Computed values

crystal, symmetry, case, theory, remark, result, experiment
AgZn3, Pmmn, -, r²SCAN, -, calculated band gap 0.0 eV, "Ag0.25Zn0.75 (alloy, P63/mmc): band gap 0 eV (a metal, no gap)"
PdAu2SiSe4, Ibam, temperature: 300, r2SCAN+rVV10, -, lattice thermal conductivity along c at 300 K by the Boltzmann equation in r2SCAN 2.92 W/(m K), -
SbTe5, R-3m, element: Te, "r2SCAN, with a core hole", -, mean Te 3d5/2 binding energy with a core hole 572.33 eV; range of the Te 3d5/2 binding energies over the sites 1.44 eV, -
ScTiN2, R-3m, -, r²SCAN, -, "spin polarisation of the current, negative for the minority spin 0.00 %; lowest plasma frequency of any direction 5.59 eV; highest plasma frequency of any direction 5.74 eV; resistivity times mean free path 9.9 10⁻¹⁶ Ω m²; resistivity times mean free path, along the best axis 9.9 10⁻¹⁶ Ω m²; resistivity times mean free path, along the worst axis 9.9 10⁻¹⁶ Ω m²", -
famatinite InGa3As4 (001), -, -, r2SCAN+rVV10, -, surface energy 1.0 J/m2, -
BaAg2GeTe4, I222, -, "Boltzmann transport at a constant relaxation time (r2SCAN's bands fitted to HSE06's, with spin-orbit coupling)", -, Seebeck coefficient with 10²⁰ electrons per cm³ at 300 K from the bands alone -79 μV/K; conductivity mass with 10²⁰ holes per cm³ at 300 K 0.40 mₑ; Seebeck coefficient with 10²⁰ holes per cm³ at 300 K from the bands alone 69 μV/K; ratio of the best axis's peak power factor with electrons at 300 K to the worst axis's at that doping 1.7; ratio of the best axis's peak power factor with holes at 300 K to the worst axis's at that doping 5.2; complexity factor with 10²⁰ electrons per cm³ at 300 K 1.7, -
AuGaSe2, Ibam, -, r2SCAN+rVV10, -, density 7.36 g/cm³; energy above competing phases -1 meV/atom; cohesive energy 3.52 eV/atom, -
NaMgH3 (sodium magnesium hydride), Pnma, -, r²SCAN, -, density 1.47 g/cm³; energy above competing phases 32 meV/atom; cohesive energy 2.23 eV/atom, -
CrC2O4F6, R-3m, -, r2SCAN+rVV10, -, calculated band gap 1.3 eV, -
MgGeN2 (magnesium germanium nitride), I-42d, "temperature: 300, grain: 20", HSE06, -, lattice thermal conductivity in its best direction at 300 K by the Boltzmann equation in HSE06 72.50 W/(m K); mean lattice thermal conductivity with one isotope of each element at 300 K by the Boltzmann equation in HSE06 76.95 W/(m K); share of the heat-carrying phonons' scattering that is by four-phonon collisions at 300 K by the Boltzmann equation in HSE06 1.8 %; free path beyond which half of the heat is carried at 300 K by the Boltzmann equation in HSE06 198.3 nm; lattice thermal conductivity along a at 300 K by the Boltzmann equation in HSE06 67.03 W/(m K); lattice thermal conductivity along b at 300 K by the Boltzmann equation in HSE06 67.03 W/(m K), -
Hf3TiTe2, P4mm, -, r2SCAN+D4, -, bulk modulus 48 GPa, -
Fe3Co3Al4Si2, Imm2, -, PBEsol, -, density 6.49 g/cm³; energy above competing phases 7 meV/atom; states at Fermi level 0.18 per eV per atom, -
Pd3Sb2Te2, R-3m, start: r²SCAN, G0W0@r2SCAN, -, lifetime of electrons at 2 eV by G0W0 6.0 fs; inelastic mean free path of electrons at 2 eV by G0W0 2.2 nm; lifetime of holes at 2 eV by G0W0 6.7 fs; inelastic mean free path of holes at 2 eV by G0W0 2.9 nm; inelastic mean free path of electrons at 5 eV by G0W0 1.8 nm, -
Sc4MgTiOs4, P4/m, -, PBEsol, -, net moment 0.0 μB/atom, -
Rb2PdP2, Cmcm, -, r2SCAN+rVV10, -, volume 28 Å³/atom, -
Ca3Al2Si2Te2, R-3m, temperature: 300, Boltzmann equation in r2SCAN, without scattering by electrons, mean lattice thermal conductivity at 300 K by the Boltzmann equation in r2SCAN 5.17 W/(m K); lattice thermal conductivity in r2SCAN at 300 K in the worst direction 3.26 W/(m K); ratio of the lattice thermal conductivity in r2SCAN at 300 K in the best direction to that in the worst 1.9, -